Computed values

* the reaction RhF6* → RhF5* + F* on Rh(111) precovered with 5.0 C2H5 per nm², 1.01 nm² cell: r2SCAN+rVV10//rev-vdW-DF2 (remark: the same calculation in rev-vdW-DF2 missed its lab check on clean surfaces' barriers; the energy of spin polarization is rev-vdW-DF2's; the slab's lower magnetic state isn't used) activation barrier from the adsorbed reactant 1.11 eV
* CH3CH2I* dissociation to CH2CH2I* and H* on Ir(111) with 1.9 preadsorbed methylcyclopentadienyl groups per nm², 1.61 nm² cell: rev-vdW-DF2 (remark: this method missed its lab check on clean surfaces' barriers; further bonds break past the saddle) activation barrier from the adsorbed reactant 0.40 eV, reverse activation barrier from the separately adsorbed products 0.41 eV
* reaction Ru(CH2CHCHCH2)(PhEt)* → Ru(cyclo[C(CH2CH2)CHCHCHCHCH])(CH2CHCHCH2)* + H* on Ru(10-15) precovered with 1.2 PhEt per nm², 1.69 nm² cell, PhEt: ethylbenzene: RPBE//rev-vdW-DF2 (remark: an adsorbate's ring lies on the surface, and has nearly left its metal; the barrier may be too high, as the path starts above the reactants' lowest state) activation barrier from the adsorbed reactant 1.61 eV
* bond-breaking step N2H4* → NH2NH* + hydrogen adatom on molybdenum (110) with a preadsorbed C6H6 density of 1.7 nm⁻², 1.75 nm² cell: optB88-vdW//rev-vdW-DF2 (remark: the same calculation in rev-vdW-DF2 missed its lab check on clean surfaces' barriers) activation barrier from the adsorbed reactant 0.54 eV, reverse activation barrier from the separately adsorbed products 1.85 eV
* reaction Al(N(CH3)2)2(iPr-amd)* → Al(N(CH3)2)(iPr-amd)* + N(CH3)2* on Al/Cu-terminated θ-CuAl2(101), iPr-amd: N,N'-diisopropylacetamidinate: optB88-vdW//rev-vdW-DF2 (remark: the same calculation in rev-vdW-DF2 missed its lab check) activation barrier from the adsorbed reactant 0.22 eV, energy of the transition state relative to the gas-phase reactant -1.91 eV